Compound & System & Theory & Remark & Elastic stiffness constant C44 [GPa] & Elastic stiffness constant C55 [GPa] & Elastic stiffness constant C66 [GPa] \\
\hline
polar Pca2₁ phase of Hf₀.₅Zr₀.₅O₂ with 6.25 cat.% Be and compensating vacancies on 3.12% of O sites & σ = 0, Hf₁₅Zr₁₅Be₂O₆₂ SQS (one configuration), monodomain, direction 1 = longest axis, direction 3 = +P defined from the fluorite structure & hybrid DFT (HSE06) & not checked against measurements & 76 & 62 & 91 \\
Pca21-phase ZrO₂ doped with 6.25% Y and 3.12% Si (cation-site basis) and containing 1.56% compensating O vacancies (O-site basis) & σ = 0, Zr₂₉Y₂SiO₆₃ SQS (one configuration), monodomain, direction 1 = longest axis, direction 3 = +P defined from the fluorite structure & hybrid DFT (HSE06) & not checked against measurements & 73 & 61 & 99 \\
polar orthorhombic (Pca21) HfO₂ & (001) layer strained biaxially by +2%, no domain walls, long axis as 1 and polarization direction as 3, fluorite taken as the nonpolar reference & DFT-PBEsol & not checked against measurements & 87 & 75 & 112 \\
polar Pca2₁ phase of HfO₂ with 6.25 cat.% La and compensating vacancies on 1.56% of O sites & (111) layer strained biaxially by -3%, random alloy modelled by a single Hf₃₀La₂O₆₃ SQS, no domain walls, long axis as 1 and polarization direction as 3, fluorite taken as the nonpolar reference & r²SCAN+rVV10 & not checked against measurements & 90 & 84 & 121 \\
polar orthorhombic (Pca21) HfO2 with uncompensated vacancies on 1.56% of the O sites & (111) film at -2% biaxial strain, Hf32O63 cell, single domain, axis 1 the long one and 3 along the polarization as counted from fluorite & DFT (r2SCAN) & not checked against measurements & 100 & 104 & 147 \\
polar Pca2₁ phase of Hf₀.₅Zr₀.₅O₂ with 6.25 cat.% Co and compensating vacancies on 3.12% of O sites & σ = 0, Hf₁₅Zr₁₅Co₂O₆₂ SQS (one configuration), monodomain, direction 1 = longest axis, direction 3 = +P defined from the fluorite structure & DFT (r2SCAN) & not checked against measurements & 74 & 74 & 101 \\
polar orthorhombic (Pca21) HfO₂ with Al on 12.5% of the cation sites and compensating vacancies on 3.12% of the O sites, with the dopants filling adjacent cation planes in turn, normal to the polar phase's b axis & zero stress, Hf₂₈Al₄O₆₂ supercell, single domain, axis 1 ∥ long axis, axis 3 ∥ P (fluorite reference) & DFT (LDA) & not checked against measurements & 91 & 83 & 124 \\
polar Pca2₁ phase of HfO₂ with 3.12 cat.% Ba and compensating vacancies on 1.56% of O sites & (111) layer strained biaxially by -3%, random alloy modelled by a single Hf₃₁BaO₆₃ SQS, no domain walls, long axis as 1 and polarization direction as 3, fluorite taken as the nonpolar reference & DFT (r2SCAN) & not checked against measurements & 96 & 97 & 134 \\